First-principles data

Task: estimate the DFT-HSE06 result for a Zn_Al⁰ center (site 1 of 3) in ordered BaMg₀.₅Zn₁.₅Al₂ (#115) (vs. pure elements, 30 atoms/cell) (remark: doubtful: it includes the strain energy of another functional's geometry).
Answer: E_form 0.24 eV

Task: estimate the DFT-PBEsol result for a Heᵢ⁰ center in RbC (#62) (rubidium-rich, 32 atoms/cell).
Answer: E_form 0.28 eV

Task: estimate the DFT-r2SCAN result for a Rh_Al⁰ center in RhCoAl₂ (#225) (vs. pure elements, 32 atoms/cell).
Answer: E_form 2.77 eV

Q: What does PET-OMat-S (machine-learned potential) give for a V_Ti⁰ center (14-fold site) in Ti₃Mo₂Co (#123) (vs. pure elements, 24 atoms/cell)?
A: The E_form is 3.22 eV.